Computed values

According to HSE06, KLa2NbO6 (P2_1/c) has a volume of 15.8 Å³/atom.
At the G0W0@r2SCAN (with r2SCAN's spin-orbit coupling added) level, Bi3InSe6 (R3m) shows a calculated least direct gap by G0W0 with spin-orbit coupling of 0.45 eV and a calculated excess of the least direct gap over the band gap by G0W0 with spin-orbit coupling of 0.00 eV.
At the r2SCAN+rVV10 level, BaZr(BO3)2 (R-3c) shows a shear modulus of 35 GPa and a Young's modulus of 94 GPa.
According to Boltzmann equation in r2SCAN, HfOS (P2_13) has a share of the lattice thermal conductivity that is tunnelling between modes at 300 K by the Boltzmann equation in r2SCAN of 1.31 %, a ratio of the best direction's lattice thermal conductivity to the worst's at 300 K by the Boltzmann equation in r2SCAN of 1.00, a lattice thermal conductivity in its worst direction at 300 K by the Boltzmann equation in r2SCAN of 9.01 W/(m K), a mean width of the phonons, as a share of their frequency, at 300 K by the Boltzmann equation in r2SCAN of 0.77 % and a mean lattice thermal conductivity in r2SCAN at 300 K of 9.01 W/(m K).
According to r²SCAN, Ca4TeS3 (Pm-3m) has a lattice thermal conductivity in its best direction at 300 K by the Boltzmann equation in r2SCAN of 5.61 W/(m K).
According to r²SCAN, the (211) facet of full-Heusler Co2TiGe has a work function of 3.90 eV.
According to HSE06 with independent particles, at long wavelengths, double perovskite Ba2NiMoO6 (Fm-3m) has a long-wave birefringence by independent particles on HSE06's bands of 0.005 and a long-wave refractive index by independent particles on HSE06's bands of 2.25.
According to r²SCAN, Mg3Ni2Zn (Fd-3m) has a density of 4.57 g/cm³, an energy above competing phases of -1 meV/atom, a cohesive energy of 2.84 eV/atom and a states at Fermi level of 0.62 per eV per atom.
At the r²SCAN level, the (110) facet of Ta5Mn3 (P-4m2) shows a work function of 3.93 eV.
At the r²SCAN level, the (11-24) facet of LiMgIn (P6_3/mmc) shows a surface energy of 0.66 J/m2.
At the r²SCAN level, phoenicochroite (Pb2CrO5) shows an electronic permittivity by r2SCAN of 4.92.
According to r2SCAN+rVV10, KInS2 (P6_3/mmc) has a largest acousto-optic figure of merit for longitudinal sound of 2.02 10⁻¹⁵ s³/kg, a largest Brillouin figure n⁷p²/ρv of 100 10⁻⁹ m² s/kg, a change of the mean refractive index with pressure of 1.48 10⁻³ per GPa and a largest stress-optic coefficient of 7.76 per TPa.